DFT results

Ce_Hf at the 180° domain wall on (010) in polar orthorhombic Hf0.5Zr0.5O2 (space group Pca2_1), Pbca-like wall with tetragonal mode reversed and polar layers in registry, layered cation order along c, q = 0, defect at (0, 0, 0) in the nonpolar parent cell, one defect per 53 Å² of wall | r2SCAN+rVV10 | shortest bond length of Ce at its most favorable position at the domain wall 2.14 Å | Q_B(Ce), lowest-energy site at the wall 2.41 e | shortest Ce bond length in the preferred domain 2.13 Å | net atomic charge of Ce from Bader analysis, preferred domain 2.41 e